| Crystal | Symmetry | Functional | Largest local spin moment inside an integration sphere [Bohr magnetons] |
|---|---|---|---|
| Fe2AlGe | Fm-3m | r²SCAN | 1.16 |
| Mn2RhSi | F-43m | r²SCAN | 3.63 |